r2SCAN run on a-InGaZnO₄ (low density, 5.53 g/cc), In atom (bonded to 6 O; to 5 O without the defect; 2.75 Å from the defect) at interstitial H (charge -1; as a hydroxyl; nearest metals Zn at 2.4 Å, Ga at 2.4 Å, Ga at 2.5 Å, Ga at 2.6 Å and In at 2.7 Å) (remark: such values missed their lab check, which had only other elements; a learned potential made the glass; metals trap two of the electrons, and in HSE06 such forms are almost never as stable as charge +1; includes a lasting rearrangement of the glass) finished: ¹¹⁵In quadrupole coupling C_Q (eQV_zz/h) = -212 MHz, asymmetry parameter of the nuclear quadrupole interaction = 0.86